Ag12 S18 Sn1 Ti5 [P1, #1] by r²SCAN+rVV10 → magnetization M 0.0 μ_B/atom